- ordered Cs$_{0.5}$Rb$_{0.5}$CdSb [P$\bar{3}$m1], Ge-on-Sb substitution (GeSb), 1/8 substitution: r2SCAN lattice constant a 4.831 Å, lattice constant c 11.48 Å, mean distance from the doped site to its 3 nearest neighbours 2.652 Å, change in volume per atom -1.213 %